DFT results

We ran harmonic transition-state theory on RPBE//rev-vdW-DF2 on the reaction AlCl2* → AlCl* + Cl* on W(110) and found that its base-10 logarithm of the per-site reverse rate constant in s⁻¹ at 300 °C and unit coverages is 5.7.

We ran rev-vdW-DF2 on a 2-atom Cu cluster on Si(100)-(2×1), with one OH and one H on each dimer, and every OH on the same side of the row (lowest form found, unreacted with the surface) (remark: the same calculation in r2SCAN+rVV10 missed its lab check; an atom lies within the surface) and found that its E/atom above the bulk metal is 1.38 eV and its mean adsorption energy per atom relative to free atoms (positive = exothermic) is 2.22 eV.

When interstitial Ru in zinc-blende GeSi [F-43m] is calculated with r2SCAN (remark: the spin is unsure; a lower state may be missing), the unpaired electron count at charge +1 is 1, the unpaired electron count at charge 0 is 2, the on-site magnetic moment of Ru in the +1 charge state, integrated over the PAW sphere is 0.83 Bohr magnetons and the on-site magnetic moment of Ru in the 0 charge state, integrated over the PAW sphere is 1.23 Bohr magnetons.

When a Cl atom (bonded to Si, and to Mo of the surface) of intact adsorbed SiMe3Cl on bare (110)-oriented molybdenum surface (surface coverage 0.89 nm⁻²) is calculated with r2SCAN+rVV10 (remark: at best metastable, as a reacted form is lower), the r(Cl-Si) is 2.14 angstrom, the Cl(adsorbate)-Mo(surface) bond distance is 2.65 angstrom and the height along the surface normal, measured from the adsorbate-free slab's topmost heavy atom is 2.7 angstrom.

We ran r2SCAN+rVV10 on a Xe atom (no bond to the surface) of reacted XeF2 (split into Xe (with no bond to the surface), CH3F (with CH3 from the slab, with no bond to the surface) and F (on Si)) on amorphous SiO2 surface at a coverage of 4.1 Si-CH3 groups per nm² (surface coverage 0.69 nm⁻²) (remark: one small patch, and a learned potential made the glass; other products may be lower) and found that its height along the surface normal, measured from the adsorbate-free slab's topmost heavy atom is -1.2 angstrom.

We ran HSE06 on r2SCAN+rVV10 geometries on ZrO2 in the polar orthorhombic Pca2_1 structure with Ce replacing 12.5% of the cations, the dopants filling adjacent (001) cation planes of the polar phase in turn (no applied stress, Zr28Ce4O64 supercell, polarity inversion in 32 f.u. via the lowest-energy unconstrained route found) (remark: not checked against measurements; its saddle is one of uniform reversal) and found that its polarisation switching barrier is 17.3 meV per formula unit.

We ran LAK on r2SCAN geometries on a Zn atom (neighbours O at 2.01, 2.03 and 2.15 Å; nearest metal Zn at 2.90 Å; 1.8 Å from the defect) with the most spin in its sphere at an O vacancy (charge +1; the missing O was bonded to 4 Zn; nearest metals Zn at 1.8 Å, Zn at 2.4 Å, Zn at 2.5 Å, Zn at 2.5 Å and Ga at 3.2 Å) in a-GaZnO (Ga:Zn = 1:2) (remark: a learned potential made the glass; this form is never the stable one in HSE06) and found that its integrated s spin density within the atom's PAW sphere is 0.122 electrons, its p contribution to the atom's net spin in its projector augmented-wave (PAW) sphere is 0.053 electrons and its d contribution to the atomic spin moment inside the PAW sphere is -0.004 electrons.

When electron-impact dissociative attachment of CHF=CH gas producing C2HF + H⁻ (parent molecule: 2-fluorovinyl radical) is calculated with r2SCAN-D4//ωB97X-D3(BJ) (remark: not checked against measurements), the thermodynamic threshold energy at 0 K is 1.64 eV.

We ran HSE06 + Boltzmann transport with a constant mean free path on La2Ni2I [P-6m2] (r2SCAN structure) (remark: the same calculation in r2SCAN missed its lab check; without dispersion, so weakly bound layers or chains may lie too far apart; the mean Hall coefficient's sign depends on the scattering that is assumed; so anisotropic that a polycrystal's value can lie far from the mean) and found that its ordinary R_H at 295 K (H ∥ a, low-field limit, negative if electron-like) is -1.95 ×10⁻¹⁰ m³/C, its initial slope dρ_H/dB of the ordinary Hall resistivity at 295 K for B ∥ c (negative if electron-like) is 7.06 ×10⁻¹⁰ m³/C and its ordinary Hall effect (OHE) coefficient averaged over orientations at 295 K (weak field, negative for electrons) is 1.05 ×10⁻¹⁰ m³/C.

We ran scalar-relativistic Hartree-Fock on an isolated pair of neutral Co and Hf atoms (lowest electronic state found, relative to the separate atoms) (remark: not checked against measurements) and found that its two-body interaction energy at 0.7 Å separation is 682.5 eV, its two-body interaction energy at 0.8 Å separation is 377.5 eV and its two-body interaction energy at 0.9 Å separation is 216.4 eV.

When gaseous IrOI2 (name: diiodooxoiridium) is calculated with r2SCAN-D4//ωB97X-D3(BJ) (remark: not checked against measurements), the first vertical ionization energy is 8.57 eV and the EA (adiabatic) is 2.71 eV.

We ran RPBE on r2SCAN geometries on Al on V's site in V2N [P-31m] (remark: not checked against measurements) and found that its E_sol(Al), μ_Al = E_bulk(Al), μ_V = E_bulk(V) is 1.21 eV.

We ran r2SCAN on w-ZnO:Sr with Sr at 4.17% of cation sites (stress-free, one Zn46Sr2O48 SQS, homogeneous ferroelectric reversal along the path through the layered-hexagonal nonpolar reference) (remark: the same calculation in r2SCAN+rVV10 missed its lab check; real films switch at far lower fields) and found that its intrinsic coercive field from the maximum slope of the switching path, forward is 19.6 MV/cm and its backward intrinsic coercive field (maximum-slope estimate from the switching path) is 19.5 MV/cm.

When the dissociation of an adsorbed C6 chain into CCCC* and C2* on the Ni/Si-terminated NiSi(111) surface (chain-C6: a chain of bare carbon atoms) is calculated with r2SCAN+rVV10//rev-vdW-DF2 (remark: the same calculation in rev-vdW-DF2 missed its lab check; the surface itself rearranges; the saddle has no imaginary mode on a rigid slab; the barrier may be too low, as DFT didn't follow the whole path), the energy barrier for the surface reaction from the adsorbed initial state is 1.41 eV.

We ran harmonic transition-state theory on optB88-vdW//rev-vdW-DF2 on the AlI2* + CuCl* → AlClI2* + Cu* step on the (001) surface of θ-CuAl2 with Al termination (remark: the same calculation in rev-vdW-DF2 missed its lab check on barriers) and found that its log₁₀(k_1/s⁻¹), forward step, per site with θ = 1 for each adsorbed reactant, T = 200 °C is 9.7, its log₁₀(k_1/s⁻¹), forward step, per site with θ = 1 for each adsorbed reactant, T = 300 °C is 10.3 and its log₁₀(k_1/s⁻¹), forward step, per site with θ = 1 for each adsorbed reactant, T = 400 °C is 10.6.

We ran PBEsol on the band of the O-H stretch of weakly hydrogen-bonded OH bonded to two Zr (one mode per cell) at the reacting site after the step O-H* + MoO2Cl2 → O-MoO2Cl* + HCl on (-111) facet of monoclinic ZrO2 hydroxylated to 4.5 bridging OH sites per nm² (cell covering 1.3 square nanometres) (remark: not checked against measurements; the product may have lower forms; rough, from few k-points) and found that its per-cell infrared absorption intensity summed over x and y in the surface plane is 410 km/mol.

We ran RPBE + transition-state theory with r2SCAN vibrations on the Al vacancy on Lu-terminated C15 Al2Lu(100) (ideal cut, lowest-energy termination) (remark: the same calculation in r2SCAN missed its lab check on pure metals' adatoms; its lowest form is Lu vacancy plus Lu on Al's site; this ideal face wouldn't be stable in equilibrium) and found that its log10 of the defect diffusion coefficient in cm²/s at 300 °C along the faster of two orthogonal surface directions is -12.9, its log10 of the surface mass-transport diffusivity δD (cm³/s) at 100 °C along the faster of two perpendicular surface axes of the stoichiometric crystal is -30.8, its log10 of the surface mass-transport diffusivity δD (cm³/s) at 300 °C along the faster of two perpendicular surface axes of the stoichiometric crystal is -23.5 and its log10 of the surface mass-transport diffusivity δD (cm³/s) at 400 °C along the faster of two perpendicular surface axes of the stoichiometric crystal is -21.5.

When the dissociation of CNH* into CN* and H* on Si-terminated hexagonal MoSi2(10-11) is calculated with RPBE//rev-vdW-DF2 (remark: not checked against measurements; the surface itself rearranges), the Δ_rE for separately adsorbed species is -0.20 eV.

We ran HSE06 (relaxed in HSE06) on N_O in amorphous In-Ga-Zn-O (In:Ga:Zn = 3:1:2) (O site coordinated by one Ga (1.85 Å), two Zn (2.02, 2.05 Å) and one In (2.11 Å) in the pristine host) (remark: a learned potential made the glass; not checked against measurements, and a related check on crystals missed; one site in one model; includes a lasting rearrangement of the glass) and found that its effective Hubbard correlation energy U of the defect is -0.62 eV.

We ran binary-encounter-Bethe (BEB) theory on Hartree-Fock orbitals with an ωB97M-V threshold on gaseous CFClI2 (name: chlorofluorodiiodomethane) (remark: not checked against measurements) and found that its total electron impact ionisation cross-section at 70 eV is 14.9 Å², its total electron impact ionisation cross-section at 100 eV is 14.2 Å², its total electron impact ionisation cross-section at 200 eV is 10.9 Å², its total electron impact ionisation cross-section at 500 eV is 6.25 Å² and its total electron impact ionisation cross-section at 1000 eV is 3.75 Å².

We ran scalar-relativistic CCSD(T) on an isolated Sr⁰–Nb⁰ atom pair (ΔE = E_pair − ΣE_atom, lowest electronic state identified) (remark: not checked against measurements) and found that its two-body interaction energy at 0.3 Å separation is 9656.8 eV, its two-body interaction energy at 0.45 Å separation is 3298.9 eV, its two-body interaction energy at 0.5 Å separation is 2352.9 eV, its two-body interaction energy at 0.6 Å separation is 1288.2 eV, its two-body interaction energy at 0.7 Å separation is 772.9 eV and its two-body interaction energy at 0.8 Å separation is 488.4 eV.

We ran r2SCAN + Boltzmann transport with a constant relaxation time on ScRh3Si7 [R-3c] (r2SCAN structure) (remark: this method missed its lab check on Hall coefficients for a constant mean free path; the mean Hall coefficient's sign depends on the scattering that is assumed; so anisotropic that a polycrystal's value can lie far from the mean) and found that its ordinary R_H at 295 K (H ∥ a, low-field limit, negative if electron-like) is 14.1 ×10⁻¹⁰ m³/C, its initial slope dρ_H/dB of the ordinary Hall resistivity at 295 K for B ∥ c (negative if electron-like) is 1.92 ×10⁻¹⁰ m³/C and its ordinary Hall effect (OHE) coefficient averaged over orientations at 295 K (weak field, negative for electrons) is 10.0 ×10⁻¹⁰ m³/C.

When the Si vacancy in Si2N2O [Cmc21, No. 36] (net magnetization 0 μB (q = -2), 1 μB (q = -3), metastable geometry for q = -2) is calculated with HISS (remark: a lower electronic state was found; such values missed their lab check), the optical ionization energy (vertical) for electron detrapping from charge -3 is 5.93 eV and the vertical photoluminescence energy for hole capture at charge -3 is 1.50 eV.

When the densely packed, square-faceted A step on the (111) facet of NiSi2 (CaF₂ structure, non-reconstructed, from vicinal (112) with monolayer steps separated by 8.8 Å terraces, complete Si–Ni–Si sandwich on top, step-edge termination with the third lowest PBEsol energy midway between the Si-rich and Ni-rich limits, fewest neighbors on Ni (4), 1 fewer Si per edge repeat than bulk and terraces account for) is calculated with RPBE on rescaled PBEsol geometries (remark: rough, as it depends on the slab's thickness; such dipoles came out smaller than the few measured ones), the dipole moment per step-edge period μ_step (positive for a work function decrease) is 0.133 D.